First-principles data

| formula | space group | functional | volume [Å³/atom] |
|---|---|---|---|
| RuPd2Co3Si3 | Amm2 | PBEsol | 12 |